DFT results

We ran optB88-vdW on monoclinic PtFrClF₅ [#8] (remark: doubtful: it includes the strain energy of another functional's geometry) and found that its E_mix (ref. FrPtF₆ and FrPtCl₆, both R3̄m) is -6.940 meV per atom.
When monoclinic PtFrCl₅F [#8] is calculated with r²SCAN (remark: doubtful: the cell and its end members may not have kept one structure), the E_mix (ref. FrPtF₆ and FrPtCl₆, both R3̄m) is -7.257 meV per atom.